Computed values

compound & symmetry & system & method & result \\
\hline
Zn3NiO4 & Cmc21 & - & r2SCAN+U & volume per atom 12 Å3/atom \\
CuBe$_{3}$Al$_{2}$ & P6$_{3}$/mmc & - & isotropic Eliashberg theory in r2SCAN & isotropic Eliashberg T$_{c}$ (r2SCAN) 0.5 K \\
FeNi$_{2}$Cu & P4/mmm & - & r²SCAN & max. atomic moment 3.19 Bohr magnetons; magnetic polarization J 1.19 T; absolute DOS spin polarization at E$_{F}$ 54 %; lowest energy among non-FM spin configurations, referenced to FM 44 meV per magnetic atom \\
OsTc$_{7}$N$_{4}$ & P6$_{3}$/mmc & - & r²SCAN & mass density 11.61 g cm⁻³; formation energy ΔE$_{cp}$ relative to the most competing phases 23 meV atom⁻¹; cohesive energy 6.09 eV/atom; electronic density of states at the Fermi level N(E$_{F}$) 0.47 per eV per atom \\
Ba4Zr3O10 & I4/mmm & - & r²SCAN & ion-clamped dielectric constant (r²SCAN) 4.32 \\
Sn2SbTe2 & Pmn21 & - & r2SCAN+rVV10 & mass density 6.44 g cm⁻³; formation energy ΔE$_{cp}$ relative to the most competing phases 10 meV atom⁻¹; cohesive energy 3.16 eV/atom \\
ScSbS$_{3}$ & R3m & - & r2SCAN+rVV10 & calculated bandgap energy 1.4 eV \\
AgCuZnAlS$_{4}$ & I$\bar{4}$ & wavelength: 1064, thickness: 10 & r2SCAN+rVV10 & reflectance difference between polarizations at 1064 nm 40 points \\